First-principles data

Within r²SCAN+rVV10, the band of the N-H stretch of weakly hydrogen-bonded NH bonded to two Si (one mode per cell) at the reacting site before the step N-HfCl3* + NH3 → N-HfCl2(NH2)* + HCl (earlier: HfCl4 binds at N-H and loses Cl as HCl) on NH2/NH-terminated β-Si3N4(0001) (6.0 NH2 nm⁻², 6.0 NH nm⁻²) (cell area 1.5 nm²) is found to have a mean length of the stretching bonds of 1.023 Å, a Cartesian force constant between the bond's two atoms (along the bond) of 37.6 eV/Å² and a hydrogen-bond length from H to N of 2.26 Å.